the gas-phase reaction SbBr → Sb + Br by ωB97M-V//PBE0-D3(BJ) => reaction enthalpy for bond cleavage at 298 K 249.4 kJ mol⁻¹, ΔG$_{r}$ at 298 K and 1 bar 222 kJ mol⁻¹, ΔG$_{r}$ at 500 K and 1 bar 203 kJ mol⁻¹, ΔG$_{r}$ at 700 K and 1 bar 184 kJ mol⁻¹
gas-phase reaction TeMe(NHtBu) → TeMe + NHtBu by ωB97M-V//PBE0-D3(BJ) (remark: not checked against measurements; spin-orbit coupling is treated only roughly) => reaction enthalpy for bond cleavage at 298 K 196.2 kJ mol⁻¹, ΔG$_{r}$ at 298 K and 1 bar 145 kJ mol⁻¹, ΔG$_{r}$ at 500 K and 1 bar 108 kJ mol⁻¹, ΔG$_{r}$ at 700 K and 1 bar 71 kJ mol⁻¹
gas-phase reaction CrO3 → CrO2 + O by CCSD(T)//PBE0-D3(BJ) (remark: not checked against measurements; a large T1 diagnostic) => reaction enthalpy for bond cleavage at 298 K 439.2 kJ mol⁻¹
the gas-phase reaction SnF3(OH) → SnF2(OH) + F by ωB97M-V//PBE0-D3(BJ) => reaction enthalpy for bond cleavage at 298 K 450.7 kJ mol⁻¹, ΔG$_{r}$ at 298 K and 1 bar 408 kJ mol⁻¹, ΔG$_{r}$ at 500 K and 1 bar 379 kJ mol⁻¹, ΔG$_{r}$ at 700 K and 1 bar 349 kJ mol⁻¹
the gas-phase reaction Hf(OMe)4(NH2Me) → Hf(OMe)4 + MeNH2 by r2SCAN-D4//PBE0-D3(BJ) (remark: not checked against measurements) => reaction enthalpy for bond cleavage at 298 K 70.3 kJ mol⁻¹
the gas-phase reaction Bi(SiH3)Cl2 → BiCl2 + SiH3 by PBE0-D3(BJ) (remark: not checked against measurements) => reaction enthalpy for bond cleavage at 298 K 197.4 kJ mol⁻¹, entropy change of the reaction at 298 K and 1 bar 153 J/(mol K)
gas-phase reaction La(dmamp)3 → La(dmamp)2 + dmamp, dmamp: 1-dimethylamino-2-methyl-2-propoxo by PBE0-D3(BJ) (remark: not checked against measurements; the functionals disagree widely) => reaction enthalpy for bond cleavage at 298 K 482.5 kJ mol⁻¹, entropy change of the reaction at 298 K and 1 bar 218 J/(mol K)
gas-phase reaction WCl5(thf) → WCl5 + THF, thf: tetrahydrofuran by CCSD(T)//PBE0-D3(BJ) (remark: spin-orbit coupling is treated only roughly) => reaction enthalpy for bond cleavage at 298 K 100.9 kJ mol⁻¹
gas-phase reaction Ir(MeCp)(cod) → Ir(MeCp) + cod, cod: 1,5-cyclooctadiene by CCSD(T)//PBE0-D3(BJ) (remark: not checked against measurements) => reaction enthalpy for bond cleavage at 298 K 509.3 kJ mol⁻¹
gas-phase reaction GeHF3 → GeHF2 + F by r2SCAN-D4//PBE0-D3(BJ) => reaction enthalpy for bond cleavage at 298 K 523.9 kJ mol⁻¹
gas-phase reaction InH2(OiPr) → InH2 + OiPr by PBE0-D3(BJ) (remark: not checked against measurements) => reaction enthalpy for bond cleavage at 298 K 315.5 kJ mol⁻¹, entropy change of the reaction at 298 K and 1 bar 161 J/(mol K)
the gas-phase reaction B(SiMe3)3 → B(SiMe3)2 + SiMe3 by r2SCAN-D4//PBE0-D3(BJ) (remark: not checked against measurements) => reaction enthalpy for bond cleavage at 298 K 321.6 kJ mol⁻¹
the gas-phase reaction SiFCl3 → SiCl3 + F by r2SCAN-D4//PBE0-D3(BJ) => reaction enthalpy for bond cleavage at 298 K 624.3 kJ mol⁻¹
gas-phase reaction WF6(NH2Me) → WF6 + MeNH2 by PBE0-D3(BJ) (remark: this method missed its lab check) => reaction enthalpy for bond cleavage at 298 K 60.6 kJ mol⁻¹, entropy change of the reaction at 298 K and 1 bar 158 J/(mol K)
gas-phase reaction SbCl2(SH) → SbCl2 + SH by CCSD(T)//PBE0-D3(BJ) (remark: not checked against measurements) => reaction enthalpy for bond cleavage at 298 K 249.2 kJ mol⁻¹
gas-phase reaction Zr(NHMe)(NMe2)3 → Zr(NMe2)3 + NHMe by CCSD(T)//PBE0-D3(BJ) (remark: not checked against measurements) => reaction enthalpy for bond cleavage at 298 K 386.2 kJ mol⁻¹